DFT results

| Crystal | Symmetry | Case | Functional | Remark | Result | observed |
|---|---|---|---|---|---|---|
| ceria (CeO₂) | - | - | LDA | - | hole effective mass mh* harmonically averaged over directions 1.339 mₑ | - |
| I2 Te1 | P4₂/mnm, no. 136 | - | LDA | - | hole effective mass mh* harmonically averaged over directions 0.343 mₑ; stiffness matrix element C11 15.09 GPa; stiffness matrix element C12 14.89 GPa; stiffness matrix element C13 4.19 GPa; stiffness matrix element C33 34.79 GPa | - |
| GeBi3SbSe7 | P3m1 | - | r²SCAN | - | hole effective mass mh* harmonically averaged over directions 0.179 mₑ | - |
| Li1 Na1 O6 Ta2 | R3, no. 146 | - | mBJ | - | hole effective mass mh* harmonically averaged over directions 3.640 mₑ | - |
| Rb2MgZnF6 | P4/mmm | +1.5% biaxial strain in the (001) plane | PBEsol | doubtful | hole effective mass mh* harmonically averaged over directions 1.209 mₑ | - |
| Ge1 O6 Si1 Zr1 | P2, no. 3 | - | PBE | doubtful | hole effective mass mh* harmonically averaged over directions 2.671 mₑ | - |
| Ge1 P1 | - | 2D sheet, -1% in-plane biaxial strain | GLLB-SC | - | hole effective mass mh* harmonically averaged over directions 0.399 mₑ | - |
| Bi1 Cl6 Li2 Tl1 | Fm3̄m, no. 225 | - | PBEsol | - | hole effective mass mh* harmonically averaged over directions 0.161 mₑ | - |
| AuBS2 | I-42d | - | PBE+D3(BJ) | - | hole effective mass mh* harmonically averaged over directions 0.621 mₑ | - |
| Ge2 Se1 Sn2 Te3 | Cm, no. 8 | -0.75% [001] uniaxial strain | r²SCAN | - | hole effective mass mh* harmonically averaged over directions 0.236 mₑ | - |
| Ge1 Sb2 Te7 Y2 | P3m1, no. 156 | - | GLLB-SC | - | hole effective mass mh* harmonically averaged over directions 0.305 mₑ | - |
| Cd5 S3 Se2 | R3m, no. 160 | +1.5% [0001] uniaxial strain | PBE+D4 | - | hole effective mass mh* harmonically averaged over directions 0.266 mₑ; E_strained − E_unstrained 1.114 meV/atom; applied uniaxial stress (σ > 0 for tension) 0.924 GPa | - |
| Ge3 N4 | I4̄3d, no. 220 | - | PBEsol | doubtful | hole effective mass mh* harmonically averaged over directions 1.448 mₑ | - |
| ZnCd2WN4 | Pc | - | PBE | - | hole effective mass mh* harmonically averaged over directions 1.319 mₑ | - |
| Mo1 Te8 W3 | P6̄m2, no. 187 | -2.4% [112̄0] uniaxial strain | PBEsol | - | hole effective mass mh* harmonically averaged over directions 0.519 mₑ | - |
| willemite-II Si₃N₄ | - | shear strain of +2.25% between the [001] and [110] directions | r2SCAN+D4 | doubtful | hole effective mass mh* harmonically averaged over directions 1.262 mₑ | - |
| Ba3 Hf2 O9 Sn1 | Cmmm, no. 65 | at p = 10 GPa | MS2 | doubtful | hole effective mass mh* harmonically averaged over directions 1.139 mₑ | - |
| Hf1 O4 Ti1 | P4̄m2, no. 115 | at p = 6 GPa | r²SCAN | doubtful | hole effective mass mh* harmonically averaged over directions 1.180 mₑ | - |
| Cd1 Hg1 Te3 Zn1 | Imm2, no. 44 | - | r²SCAN | - | hole effective mass mh* harmonically averaged over directions 0.134 mₑ | - |
| TiO2 | Fd-3m | - | LDA | doubtful | hole effective mass mh* harmonically averaged over directions 1.233 mₑ | TiO2 (anatase, I41/amd): hole mass 0.8 m_e |
| NaAg4Br5 | C2/m | +2.4% biaxial strain in the (001) plane | PBE | doubtful | hole effective mass mh* harmonically averaged over directions 0.752 mₑ | - |
| Pt1 S8 Sn3 | C2/m, no. 12 | - | PBE+D3(BJ) | - | hole effective mass mh* harmonically averaged over directions 0.717 mₑ | - |
| K2Na2H4SeS3 | Cm | +2.25% shear strain between [100] and [010] | LDA | - | hole effective mass mh* harmonically averaged over directions 0.795 mₑ | - |
| La1 Lu1 O3 | C2/m, no. 12 | - | PBE | doubtful | hole effective mass mh* harmonically averaged over directions 2.485 mₑ | - |